gas-phase reaction Mo(iPrCp)2H2 → Mo(iPrCp)2H + H | a collision-limit estimate on PBE0-D3(BJ) (remark: not checked against measurements) | log10 of an upper bound on the high-pressure rate constant in s⁻¹ (200 °C): -12.6 | log10 of an upper bound on the high-pressure rate constant in s⁻¹ (300 °C): -7.5 | log10 of an upper bound on the high-pressure rate constant in s⁻¹ (400 °C): -3.8
the gas-phase dissociation MgI → Mg + I | ωB97M-V//ωB97X-D3(BJ) (remark: not checked against measurements) | bond dissociation energy at 0 K: 1.68 eV
freestanding (100)-oriented Hf0.5Zr0.5O2 thin film 6 cation layers thick, cut from the ferroelectric orthorhombic Pca2_1 phase, spontaneous polarization along c, Hf and Zr on alternating atomic planes, substitutional NH on O sites at 2 per 26 Å² of each surface | r2SCAN+rVV10 (remark: not checked against measurements) | mean bond length of O bound to 3 cations (at the polarization's negative face): 2.08 Å | mean Bader charge of O bound to 3 cations (at the polarization's negative face): -1.32 e
Si(100)-(2×1) surface made up of H–Si–Si–NH2 dimers with all NH2 groups on one side of the row, band of the rock of NH2 bonded to Si (4 modes per cell) at the reacting site before the step N-H* + MoO2Cl2 → N-MoO2Cl* + HCl, computational cell 1.2 nm² in area | rev-vdW-DF2 (remark: not checked against measurements) | infrared intensity (per cell, field normal to the surface): 0.7 km/mol
reaction SiClCH3* → CH3* + SiCl* on Si-terminated PtSi(011) (axes b < a < c) | harmonic transition-state theory on rev-vdW-DF2 (remark: this method missed its lab check on barriers) | log10 of the forward rate constant in s⁻¹ (200 °C): 1.0 | log10 of the forward rate constant in s⁻¹ (300 °C): 3.1 | log10 of the forward rate constant in s⁻¹ (400 °C): 4.5 | log10 of the backward rate constant in s⁻¹ (300 °C, per site at unit coverages): -1.5
MgSiO3 with an amorphous structure, one H2 molecule, guest in the ring of 2 Mg, 2 Si and 4 O forming one cell's bottleneck, centered 1.8 Å from the nearest atom of the guest-free glass, with a closest H–Mg contact of 1.86 Å | rev-vdW-DF2 on r2SCAN+rVV10 geometries (remark: not checked against measurements; a learned potential made the glass; a lower path may be missing) | barrier to permeation (highest point of the easiest path through the glass, relative to the free gas): 1.53 eV | barrier to diffusion (highest point of the easiest path through the glass, relative to the lowest site): 1.61 eV
SiO2(101) (α-cristobalite, single SiOH: 4.9 nm⁻²), N atom (in Cl2H3HfN2; bonded to H, N and Hf; accepting an H bond from O) of the adsorbed product of the step O-HfCl3* + N2H4 → O-HfCl2(NHNH2)* + HCl (earlier: HfCl4 binds at O-H and loses Cl as HCl), coverage 0.61 × 10¹⁴ cm⁻² | PBEsol ΔSCF on r2SCAN+rVV10 geometries (remark: its lab check passed, but had no case like this; the product may have lower forms) | core-level N 1s binding energy (from the vacuum level of the adsorbate-free surface, calibrated to one measured line): 404.74 eV
Co at a (11-21)[1-100] STGB in hcp Ru, dopant on Ru site, 1.19 dopant atoms/nm² | PBEsol + Landauer transport (remark: the same calculation in r2SCAN missed its lab check on pure metals' clean boundaries; what a magnetic solute adds depends strongly on the functional; the functionals differ on the solute's moment; may not be converged) | specific resistance of one spin channel alone (spin up): 0.862 fΩ m² | specific resistance of one spin channel alone (spin down): 0.826 fΩ m²
hcp Ru(0001) / I4/mmm Pt2Si(112) junction, ordered bottom → top, 15:4 lateral supercell, strained ≤1.9%, close-packed directions in parallel | PBEsol+SOC + Landauer transport (remark: the same calculation in r2SCAN missed its lab check on sharp joins of pure metals; an idealized interface) | specific resistance: 1.82 fΩ m² | mean electron reflection probability (incident from the lower Ru): 78.9 % | mean electron reflection probability (incident from the upper Pt2Si): 50.3 % | Landauer conductance per area: 0.3541 ×10¹⁵ S/m²
polar orthorhombic (Pca21) Hf0.5Zr0.5O2 with N on 1.56% of the anion sites and F on 1.56% of the anion sites, fully relaxed, single Hf16Zr16O62NF SQS | DFT (PBEsol) (remark: not checked against measurements) | computed band gap (counting any defect levels): 3.81 eV
amorphous Si3N4 with 4.3 F and 4.3 NH per nm², etch step (*N)2SiF2 + HF(g) + NH3(g) → (*N)SiF3 + *NH + NH3(g) (HF breaking the Si-N back bond, with NH3 as the proton's relay; once the site has reacted with 1 HF), at the Si that starts bonded to F at 1.58, F at 1.58, N at 1.72 and N at 1.74 Å, whose 1.72 Å bond breaks, 1.16 nm² cell | rev-vdW-DF2//r2SCAN+rVV10 (remark: r2SCAN+rVV10 missed its lab check on barriers; a higher saddle may lie on the way; a lower adsorbed state, with the proton already passed, may exist; its edge-sharing tetrahedra may be unusually reactive; one patch of a glass that a learned potential made; one site of one small amorphous model; the surface is metastable, as it has a lower form) | activation barrier (from the adsorbed state): 0.82 eV
In-Ga-Zn oxide (amorphous, 2:1:2 metal atomic ratio), In atom (bonded to 6 O; 3.94 Å from the defect) at interstitial H (charge -1; as H on metal; nearest metals In at 1.9 Å, In at 2.0 Å, Zn at 3.1 Å, Zn at 3.2 Å and In at 3.3 Å) | DFT (r2SCAN) (remark: such values missed their lab check, which had only other elements; a learned potential made the glass; the structure isn't a minimum in HSE06; usually not the lowest form at this charge) | quadrupole coupling C_Q of ¹¹⁵In: -214 MHz | field-gradient asymmetry η: 0.26
amorphous Rh80O20, melt-quenched | DFT (PBEsol) (remark: a learned potential made the glass) | typical distance from O to the nearest O: 2.71 Å | typical distance from O to the nearest Rh: 1.98 Å | typical distance from Rh to the nearest Rh: 2.54 Å
zirconium zinc antimonide (Zr5ZnSb3) in P63/mcm, crystal structure from r2SCAN | LAK + Boltzmann transport with a constant mean free path (remark: the same calculation in r2SCAN missed its lab check) | ordinary weak-field Hall coefficient at 295 K (negative if electron-like) (field along a): 8.01 ×10⁻¹⁰ m³/C | ordinary weak-field Hall coefficient at 295 K (negative if electron-like) (field along c): -23.5 ×10⁻¹⁰ m³/C | ordinary weak-field Hall coefficient at 295 K (negative if electron-like) (averaged over directions): -2.48 ×10⁻¹⁰ m³/C
O-site vacancy in an amorphous InGaZnO4 model cooled at 3 K/ps, model 3 (168 atoms/cell) | HISS (remark: a learned potential made the glass; not checked against measurements) | long-range migration barrier from the deepest site (charge +2): 1.61 eV
amorphous Si3N4 film surface (4.3 NH2/nm² and 4.3 NH/nm²) against amorphous SiO2 film surface (4.1 OH/nm²), initial uptake of dichlorobis(cyclopentadienyl)hafnium with no inhibitor, p_precursor = 10 Pa | transition-state theory on ωB97M-V//r2SCAN+rVV10 (no better than guessing on published processes) (remark: r2SCAN+rVV10 missed its lab check on sticking probabilities; first steps on ideal surfaces, not a film's selectivity; one patch of a glass that a learned potential made; the limits are for a further step that takes 1 s or no time; the reference surface relaxed to a lower form; the slab has a lower form; this approach missed its lab check on selectivity; uptake on SiO2 may be too low) | lower limit of log10 of the uptake rate on Si3N4 over that on SiO2 (150 °C): -6.9 | upper limit of log10 of the uptake rate on Si3N4 over that on SiO2 (150 °C): -4.7